crystal & space group & system & functional & result \\
\hline
orthorhombic OsCaN₃ & Cmcm & - & LAK & density of states within about 0.2 eV of the Fermi energy 0.400 states/eV per atom \\
CrAs2Se6 & R3 & +2.4% biaxial strain in the (0001) plane & rev-vdW-DF2 & out-of-plane strain ε⊥ for the (0001) orientation -0.985 % \\
tetragonal Al₄Ni₅Mn & P4/mmm & - & MACE-MPA-0 (machine-learned potential) & C44 114.3 GPa; Poisson's ratio (Hill) 0.327 \\
rhombohedral Co₉Zr₂Hf & R3̄m & biaxial ε∥ = +2%, (0001) plane & MACE-MPA-0 (machine-learned potential) & strain-induced change in total energy 9.621 meV per atom; average in-plane stress (σxx + σyy)/2 (tensile > 0) 5.578 GPa \\